First-principles data

compound & system & method & remark & result \\
\hline
c-[CCCCCH(O)CH]* → CCHCH(O)CCC* on Mo(110) & - & harmonic transition-state theory on optB88-vdW//rev-vdW-DF2 & the same calculation in rev-vdW-DF2 missed its lab check on barriers & log₁₀ of the forward rate constant kf (s⁻¹) at 200 °C 9.0; log₁₀ of the forward rate constant kf (s⁻¹) at 300 °C 9.8; log₁₀ of the forward rate constant kf (s⁻¹) at 400 °C 10.3; log10 kb(300 °C) in s⁻¹, backward reaction 1.8 \\
reaction Ru(cymene)(chd)* → Ru(cyclo[C(C(CH3)2)CHCHC(CH3)CHCH])(chd)* + H* on Ru(0001) precovered with 0.6 cymene per nm² & 1.59 nm² cell, chd: 1,3-cyclohexadiene, cymene: p-cymene & harmonic transition-state theory on rev-vdW-DF2 & this method missed its lab check on clean surfaces' barriers; may be too fast, as any rise to the separated fragments isn't counted & log₁₀ of the forward rate constant kf (s⁻¹) at 200 °C 11.3; log₁₀ of the forward rate constant kf (s⁻¹) at 300 °C 11.6; log₁₀ of the forward rate constant kf (s⁻¹) at 400 °C 11.8 \\